Calculated properties

1. Ti2FeNiSb2 (R3m), (10-11) surface, ending in Ti over Sb and Fe, from the bulk band edges: DFT-HSE06 ionization potential 4.08 eV
2. SnGaPd4La2 (P-3m1), vacancy-mediated Pd self-diffusion, path: the easiest: r2SCAN on a learned potential's paths migration barrier 1.04 eV
3. V13SrO18 (P1): r2SCAN+U net magnetic moment 0.00 μB per atom
4. TmRbP4O12 (P21/c), Tm_Rb defect, at the defect's most favorable μ limit: r2SCAN with HSE06 band edges (remark: further charges may be stable) formation energy with Fermi level in mid gap 3.09 eV